Simulation summary

crystal & symmetry & theory & remark & harmonic enthalpy of formation at 298 K (from α-boron and black phosphorus) [eV/atom] \\
\hline
B6P & R-3m & r2SCAN+rVV10//rev-vdW-DF2 & not checked against measurements & -0.322 \\